Formula  Symmetry  System  Theory  Lattice thermal conductivity (κ_l) along [100] [W/(m·K)]  κ_lat (b axis) [W/(m·K)]  κ_lat (c axis) [W/(m·K)]
Hf2Pd2GaSb  I-42d  at a temperature of 300 K  DFT (r2SCAN)  9.9  9.9  9.5